Calculated properties

GaIrS [Pmn21]
functional: r2SCAN shifted to the HSE06 gap
refractive index in the long-wavelength limit: 3.91
ion-clamped dielectric constant: 15.3
refractive index at a wavelength of 589 nm: 4.46
Δn(λ → ∞): 0.351
birefringence value (Δn) at λ = 589 nm: 0.506
direct absorption edge (α = 1 μm⁻¹): 1.56 eV